First-principles data

formula & symmetry & system & experiment & method & remark & result \\
\hline
In4AlGaP3As3 & Cm & - & - & PBEsol & - & formation energy -0.25 eV/atom \\
monoclinic MnFe$_{2}$Ni$_{3}$ & P2/m, monoclinic & (001)-oriented surface, 6.1 Å thick film & - & PBEsol & - & mean distance to the nearest neighbour 2.440 Å; distance between the film's outermost nuclei 4.160 Å; shortest distance between two atoms 2.418 Å \\
tetragonal KMgBi & P4/nmm, tetragonal & (100)-oriented surface, 7.3 Å thick film & - & PBEsol & - & ionization energy 3.63 eV \\
Fe7Co & Im-3m & - & - & LDA & - & density of states within about 0.4 eV of the Fermi level 0.925 states/eV per atom; spin polarisation near the Fermi level 9.58 %; largest spin moment on one atom 2.331 μB \\
ferroelectric LiTaO3 & R3c & (11-20) surface, 10.4 Å film & bulk LiTaO3 (R3c): band gap 4.7 eV & HSE06@PBE & - & calculated band gap 5.28 eV \\
Al3GaSb4 & P-43m & - & - & PBE+D3 & - & shear modulus (Hill average) 30.94 GPa; Young's modulus (Hill average) 77.80 GPa; energy of mixing from GaSb and AlSb in the F-43m structure 2.599 meV/atom; Poisson's ratio (Hill average) 0.257; Vickers hardness (empirical estimate) 4.673 GPa; longitudinal speed of sound in a polycrystal 4.619 km/s \\
wurtzite magnesium telluride & - & neutral magnesium monovacancy, 36-site supercell, μ_Te at the Te-rich limit & - & r²SCAN & - & formation energy 2.35 eV \\
A-type yttrium sesquioxide & P$\bar{3}$m1, trigonal & (0001)-oriented surface, 17.7 Å thick film & Y2O3 (Ia-3): electron affinity 1.84 eV & PBEsol & - & electron affinity 2.13 eV \\
rhombohedral SnBiSbTe$_{4}$ & R3m, rhombohedral & neutral tellurium monovacancy (next to 3 Bi), 28-site supercell, all Δμ = 0 relative to the elemental phases & - & rev-vdW-DF2 & - & formation energy 1.59 eV \\
orthorhombic Ga$_{3}$Al$_{2}$P$_{2}$As$_{3}$ & Imm2, orthorhombic & (100)-oriented surface, 6.0 Å thick film & - & LDA & doubtful: it includes the strain energy of another functional's geometry & surface energy 0.99 J/m2 \\
triclinic WAl$_{4}$ & P1, triclinic & neutral tungsten-on-aluminum antisite defect (site 6 of 7), 30 atoms per supercell & - & LDA & - & density of states within about 0.4 eV of the Fermi level 0.321 states/eV per atom \\
tetragonal ZrTiCoSi$_{2}$ & I$\bar{4}$m2, tetragonal & neutral cobalt-on-silicon antisite defect, 25-site supercell, all Δμ = 0 relative to the elemental phases & - & SevenNet-0 (machine-learned potential) & - & formation energy 0.70 eV \\
IrCoCu2Al4 & Cmm2 & neutral Al vacancy (site 3 of 3), 32-atom cell & - & PBEsol & - & mean outward shift of the defect site's first shell of neighbours -0.030 Å; largest shift of a host atom 0.097 Å \\
cubic ZrB$_{12}$ (zirconium dodecaboride) & Fm$\bar{3}$m, cubic & - & - & PBEsol & - & formation energy -0.23 eV/atom \\
cubic ordered Cd$_{0.75}$Zn$_{0.25}$Te & P$\bar{4}$3m, cubic & neutral tellurium monovacancy, 32 atoms per supercell & - & HSE06@PBE & - & calculated widest gap near the Fermi level 1.896 eV; calculated gap between filled and empty levels 1.896 eV \\
orthorhombic TiNb$_{2}$MoSi$_{8}$ & C222, orthorhombic & substitutional germanium on the silicon site (next to 1 Mo, 3 Nb, 9 Si and 1 Ti), 1-in-16 replacement & - & r²SCAN & - & substitution energy 0.47 eV \\